Within DD-PBE0 on HSE06 geometries, Tc on Hf's site in monoclinic HfO2 (space group P21/c) (charge +2, spin 1/2, about C1 symmetry, nucleus: Tc with 7 O at 1.82 to 2.27 Å, part of the defect and with the most spin) (remark: transition-metal guests' couplings missed their lab check; the orbital term is left out, and may be large) is found to have an axial ⁹⁹Tc hyperfine coupling b (A∥ = a + 2b) of 136 MHz.